Task: estimate the GGA-PBEsol result for In6CrO12 in No. 148 (remark: doubtful).
Answer: electron effective mass 1.88 m_0